Simulation summary

Calculations on a (0001)-oriented hexagonal Fe3Pt surface in P63/mmc, hexagonal (14.9 Å thick layer) with PBEsol yield a mean distance to the nearest neighbour of 2.556 Å, a distance between the film's outermost nuclei of 12.75 Å and a shortest distance between two atoms of 2.508 Å.
With HSE12, we obtain for a (100)-oriented orthorhombic AlAsInSb surface in Pmn21, orthorhombic (6.5 Å thick layer) an electron affinity of 4.07 eV.
With rMS-RPBEl, we obtain for a (100)-oriented surface of orthorhombic Ag2S (disilver sulfide) in P212121, orthorhombic (8.8 Å thick layer) a calculated smallest direct gap of 1.663 eV. When bulk Ag2S (P21/c) is measured, the band gap is 1.14 eV.
Calculations on monoclinic BaIn2O4 in P21/m, monoclinic with HSE06 yield a lattice constant a of 6.373 Å, a lattice constant b of 4.349 Å, a lattice constant c of 8.076 Å, a density of 6.518 g/cm³, a mean distance to the nearest neighbour of 2.236 Å and a β of the conventional cell of 101.2 °.
Calculations on SrPb2Te3 in P-3m1 with MACE-MPA-0 (machine-learned potential) (remark: without LO-TO splitting) yield a highest zone-center phonon of 150 cm-1.
With r2SCAN, we obtain for Pb5S4Te in Immm (remark: doubtful) an electron effective mass of 0.18 m_e.
With r2SCAN+SOC, we obtain for the (001) surface of Ba3Ag4Sn2 in C2/m (9.3 Å film) a density of states within about 0.2 eV of the Fermi level of 0.685 states/eV per atom.
With HISS, we obtain for a (100)-oriented surface of tetragonal PuOCl (plutonium oxide chloride) in P4/nmm, tetragonal (3.9 Å thick layer) a largest spin moment on one atom of 4.233 μB.
Calculations on rhombohedral Ag2Al2Cu3 in R3m, rhombohedral with PBEsol yield a density of states within about 0.4 eV of the Fermi level of 0.314 states/eV per atom.
Calculations on a (110)-oriented cubic AlIrMnNb surface in F-43m, cubic (4.3 Å thick layer) with PBEsol yield a calculated band gap of 0.00 eV.
With HSE06, we obtain for a (010)-oriented monoclinic AlAsCa2Ge surface in P21/m, monoclinic (4.2 Å thick layer) an electron affinity of 2.84 eV.
Calculations on neutral Va_Sr in monoclinic BiSbSrZn in C2/m, monoclinic (32-atom supercell) with HSE06 yield a calculated gap between filled and empty levels of 0.000 eV.